Q: What does DFT (r2SCAN) give for (0001) cleavage of zinc sulfide (ZnS) (space group P6_3mc) (wurtzite structure, cut between atomic planes 2.34 Å apart, with Zn outermost on one side and S on the other) (remark: on a k-mesh that may miss the band edges)?
A: The computed E_g with the two halves rigidly pulled apart by 1.05 Å is 0.60 eV, the computed E_g with the two halves rigidly pulled apart by 1.4 Å is 0.00 eV, the computed E_g with the two halves rigidly pulled apart by 1.9 Å is 0.00 eV, the computed E_g with the two halves rigidly pulled apart by 2.6 Å is 0.00 eV and the computed E_g with the two halves rigidly pulled apart by 3.6 Å is 0.00 eV.

Task: estimate the DFT (r2SCAN) result for cleavage on the (100) plane of GeO2 (space group P42/mnm) (rutile-type structure, cut between atomic planes 0.50 Å apart, with O outermost on both sides) (remark: on a k-mesh that may miss the band edges).
Answer: computed E_g with the two halves rigidly pulled apart by 1.4 Å 2.23 eV, computed E_g with the two halves rigidly pulled apart by 1.9 Å 2.24 eV, computed E_g with the two halves rigidly pulled apart by 2.6 Å 2.28 eV and computed E_g with the two halves rigidly pulled apart by 3.6 Å 2.32 eV

Q: What does DFT (r2SCAN) give for tin oxide (SnO2) (space group P4_2/mnm) (rutile-type structure, in shear on (001) along [010], other stresses relaxed) (remark: on a k-mesh that may miss the band edges)?
A: The computed bandgap under a shear strain of 17.5% is 1.73 eV, the computed bandgap under a shear strain of 21% is 1.57 eV, the computed bandgap under a shear strain of 24.5% is 1.36 eV, the computed bandgap under a shear strain of 28% is 1.16 eV, the computed bandgap under a shear strain of 31.5% is 0.95 eV and the computed bandgap under a shear strain of 35% is 0.65 eV.

Task: estimate the HSE06 on r2SCAN geometries result for GaSb (space group F-43m) (in biaxial tension in (110), equal strains in the plane, free along its normal) (remark: on a coarse k-mesh that may miss the band edges).
Answer: band gap at the r2SCAN maximum stress 0.00 eV